Simulation summary

Crystal & Symmetry & System & Theory & Surface energy γ [J/m^2] \\
\hline
FeSi$_{53}$(111) surface & F$\bar{4}$3m & alternate slab termination & DFT (r2SCAN) & 1.45 \\
BaPt(010) surface & Cmcm & - & DFT (PBE) & 0.33 \\
LiLa$_2$Ir$_3$(0001) surface & R$\bar{3}$m & - & DFT (PBE) & 1.09 \\
Ta$_2$B(101) surface & I4/mcm & - & DFT (r2SCAN) & 3.36 \\